| crystal | space group | method | result |
|---|---|---|---|
| orthorhombic Na₂Se₃ | Pnma | HSE06 hybrid DFT | calculated least direct gap 1.62 eV; calculated band gap with spin-orbit coupling 1.39 eV |
| monoclinic Na₆H₅F | C2/m | r2SCAN meta-GGA | field gradient Vzz (F) 0.027 ×10²¹ V/m²; field gradient's asymmetry (F) 0.88 |